## intermetallic Ta$_3$WMo$_2$ (P4/mmm)
PET-OMat-S (machine-learned potential) results
lowest zone-center optical phonon frequency (negative if imaginary): 66.51 cm⁻¹

## intermetallic AlCu (P6/mmm), -2.4% uniaxial strain along [1-100]
HSEsol results
lowest zone-center optical phonon frequency (negative if imaginary): 58.62 cm⁻¹

## chalcopyrite AgInTe$_2$
HISS results
lowest zone-center optical phonon frequency (negative if imaginary): 34.37 cm⁻¹

## Ga$_2$BiSbSe$_8$ (Cmmm)
r²SCAN results
lowest zone-center optical phonon frequency (negative if imaginary): -83.46 cm⁻¹

## YAuZnAl2 (I4mm)
PET-MAD-S 1.6 (machine-learned potential) results
lowest zone-center optical phonon frequency (negative if imaginary): 79.37 cm⁻¹

## BaFeTeO$_6$ (P312)
r²SCAN results
remark: doubtful
lowest zone-center optical phonon frequency (negative if imaginary): -594.1 cm⁻¹

## Cs2BiOF5 (I4mm)
r²SCAN results
lowest zone-center optical phonon frequency (negative if imaginary): 40.74 cm⁻¹
ε$_∞$ (isotropic average): 2.221
zero-frequency electronic refractive index (directional average): 1.490
linear birefringence (e-ray index minus o-ray index): 0.034

## lithium gold selenide (Li$_3$AuSe$_2$) (R-3c)
r²SCAN results
lowest zone-center optical phonon frequency (negative if imaginary): 48.03 cm⁻¹
ε$_∞$ (isotropic average): 5.811
zero-frequency electronic refractive index (directional average): 2.410
linear birefringence (e-ray index minus o-ray index): 0.576

## cadmium gallium selenide (CdGa$_2$Se$_4$) (P-42m), on the lattice of MgGa2Se4
PET-OMat-S (machine-learned potential) results
lowest zone-center optical phonon frequency (negative if imaginary): 57.95 cm⁻¹

## Pb3CdS2Se2 (R3m), -3% uniaxial strain along [11-20]
PET-OMAD-S (machine-learned potential) results
lowest zone-center optical phonon frequency (negative if imaginary): 38.21 cm⁻¹

## cadmium zinc telluride (Cd$_2$Zn$_3$Te$_5$) (I-4m2), +1.2% shear strain between [100] and [001]
bond-order (force field) results
lowest zone-center optical phonon frequency (negative if imaginary): 44.37 cm⁻¹

## montroydite (HgO) (Pnma), -2% biaxial strain in the (001) plane
PBEsol+D3(BJ) results
remark: doubtful: it relaxed to a cell whose proportions differ from the given one's by over 8%
lowest zone-center optical phonon frequency (negative if imaginary): 38.01 cm⁻¹

## PdNi2Ge4 (R-3m), +1.5% biaxial strain in the (0001) plane
r²SCAN results
lowest zone-center optical phonon frequency (negative if imaginary): 70.27 cm⁻¹

## Ge$_4$S$_5$Se$_3$ (Pm), on the lattice of Pt4S5Se3
r2SCAN+D3(BJ) results
lowest zone-center optical phonon frequency (negative if imaginary): 48.91 cm⁻¹

## Na$_2$In$_2$TeSe$_3$ (C2), on the lattice of Ag2In2TeSe3
HSE06 results
lowest zone-center optical phonon frequency (negative if imaginary): 26.06 cm⁻¹

## Zr$_4$GeSi (I422), -4.5% biaxial strain in the (100) plane, other dimensions held
HSE06 results
lowest zone-center optical phonon frequency (negative if imaginary): 150.2 cm⁻¹